Computed values

crystal & system & functional & remark & ¹⁷O quadrupole coupling constant (C_Q) [MHz] \\
\hline
non-crystalline InGaZnO4 formed by cooling at 3 kelvin per picosecond & O atom (bonded to 2 In, 1 Ga and 1 Zn; 2.88 Å from the defect) at interstitial H (charge -1; as H on metal; nearest metals Zn at 1.7 Å, In at 1.8 Å, In at 2.8 Å, Ga at 3.3 Å and Zn at 3.5 Å) & LAK on r2SCAN geometries & such values missed their lab check; a learned potential made the glass; usually not the lowest form at this charge; the sign means little, as η is near 1 & 2.45 \\